ScHfPd₄Si₂ (space group No. 38), In(Si) defect (next to 6 Pd and 3 Sc), substitution level 1/8 by r²SCAN → density of states within about 0.4 eV of the Fermi level 0.431 states/eV per atom
Ba₂Ag₃In₄Ga (space group No. 21), Mg(In) defect (site 3 of 3), substitution level 1/12 by LDA → density of states within about 0.4 eV of the Fermi level 0.546 states/eV per atom
Ge3Si7C2 (space group Cm) by r2SCAN+SOC → density of states within about 0.4 eV of the Fermi level 0.050 states/eV per atom
Fe8CoRhPt2 (space group C2/m) by mBEEF → density of states within about 0.4 eV of the Fermi level 0.646 states/eV per atom, spin polarisation near the Fermi level -59.13 %, largest spin moment on one atom 3.017 μB
Y₂Rh₃GaGe₄ (space group No. 115), neutral Ga(Rh) defect (4-fold site), 30-atom simulation cell by PBEsol → density of states within about 0.4 eV of the Fermi level 0.419 states/eV per atom
Fe₆CoNi (space group No. 166), neutral Co(Fe) defect (next to 8 Fe), 32-atom simulation cell by r2SCAN+rVV10 → density of states within about 0.4 eV of the Fermi level 0.495 states/eV per atom, spin polarisation near the Fermi level -42.39 %, net spin moment of the cell 76.26 μB, largest spin moment on one atom 3.028 μB
Ba₃MgLa₃Se₈ (space group No. 166) by r2SCAN+SOC → density of states within about 0.4 eV of the Fermi level 0.253 states/eV per atom
CoNiSi₄ (space group No. 59) by TPSS → density of states within about 0.4 eV of the Fermi level 0.195 states/eV per atom
Ni₆AlCu (space group No. 12) by r²SCAN → density of states within about 0.4 eV of the Fermi level 0.879 states/eV per atom, spin polarisation near the Fermi level -60.14 %, largest spin moment on one atom 0.658 μB
YIrAsO (space group P4/nmm), Sn substituting for Ir, 1 in 8 by r2SCAN+D3(BJ)-ATM+SOC → density of states within about 0.4 eV of the Fermi level 0.255 states/eV per atom
Zr₄CuP (space group No. 124), neutral V(Cu) defect, 24-atom simulation cell by MVS → density of states within about 0.4 eV of the Fermi level 0.795 states/eV per atom
TaMnNiRh₅ (space group No. 47) by LDA → density of states within about 0.4 eV of the Fermi level 1.016 states/eV per atom, spin polarisation near the Fermi level 25.42 %, largest spin moment on one atom 3.085 μB
Au₈Al (space group No. 139) by r2SCAN+SOC → density of states within about 0.4 eV of the Fermi level 0.316 states/eV per atom
MoZn₆ (space group No. 225), Au(Zn) defect, substitution level 1/24 by HSE06 → density of states within about 0.4 eV of the Fermi level 0.398 states/eV per atom
TaWSi (space group Pnma) by LDA → density of states within about 0.4 eV of the Fermi level 0.601 states/eV per atom
Nb₃Ru₄In (space group No. 166) by MS1 → density of states within about 0.4 eV of the Fermi level 1.003 states/eV per atom
P-Ti₃AlC by PBEsol → density of states within about 0.4 eV of the Fermi level 0.665 states/eV per atom
CaYSe₂ (space group No. 123), Pb(Ca) defect, substitution level 1/8 by r2SCAN-L → density of states within about 0.4 eV of the Fermi level 0.329 states/eV per atom
YPdZn (space group P31m) by HSE06 → density of states within about 0.4 eV of the Fermi level 0.554 states/eV per atom
Co₃GaAl₃ (space group No. 166), In(Ga) defect, substitution level 1/4 by HSE06 → density of states within about 0.4 eV of the Fermi level 0.265 states/eV per atom, spin polarisation near the Fermi level 22.17 %, net spin moment of the cell 5.159 μB, largest spin moment on one atom 0.742 μB
IST (In₃SbTe₂) (space group No. 164), Se(Te) defect, substitution level 1/8 by HISS → density of states within about 0.4 eV of the Fermi level 0.259 states/eV per atom
Hf3Co2Ga4 (space group P-6) by PBEsol → density of states within about 0.4 eV of the Fermi level 0.510 states/eV per atom, shear modulus (Hill average) 60.16 GPa, Young's modulus (Hill average) 159.5 GPa, elastic constant C11 235.0 GPa, elastic constant C12 81.09 GPa, elastic constant C13 142.8 GPa
TaPd (space group No. 129), Sc(Ta) defect, substitution level 1/16 by PBEsol → density of states within about 0.4 eV of the Fermi level 0.515 states/eV per atom
LaPt₆Ge₃Si (space group No. 187), neutral V(Pt) defect (4-fold site), 33-atom simulation cell by r2SCAN+SOC → density of states within about 0.4 eV of the Fermi level 0.378 states/eV per atom
Y₆AsSb₅ (space group No. 12), neutral Y(Sb) defect (site 2 of 3), 36-atom simulation cell by r2SCAN+SOC → density of states within about 0.4 eV of the Fermi level 0.319 states/eV per atom
LaAg₄Zn (space group No. 216), Sr(La) defect, substitution level 1/4 by PBEsol → density of states within about 0.4 eV of the Fermi level 0.472 states/eV per atom
Ti₆ZnGa (space group No. 200), Al(Ga) defect, substitution level 1/4 by r2SCAN+SOC → density of states within about 0.4 eV of the Fermi level 1.089 states/eV per atom
Hf₃InN (space group No. 63), Pb(In) defect, substitution level 1/6 by AM05 → density of states within about 0.4 eV of the Fermi level 0.495 states/eV per atom
Ca₄Y₃ScTe₈ (space group No. 166) by SCAN+rVV10 → density of states within about 0.4 eV of the Fermi level 0.477 states/eV per atom
Sc4CuC2Sb (space group P-6m2), Ga substituting for Sb, 1 in 4 by HSE06 → density of states within about 0.4 eV of the Fermi level 0.402 states/eV per atom
Ti₃Ir₂NiInAl₂ (space group No. 38), neutral Ni(Ir) defect, 27-atom simulation cell by r²SCAN → density of states within about 0.4 eV of the Fermi level 0.436 states/eV per atom
Mn₂AuS₄ (space group No. 227), Ag(Au) defect, substitution level 1/4 by HISS → density of states within about 0.4 eV of the Fermi level 0.232 states/eV per atom, spin polarisation near the Fermi level 99.34 %, net spin moment of the cell 28 μB, largest spin moment on one atom 4.160 μB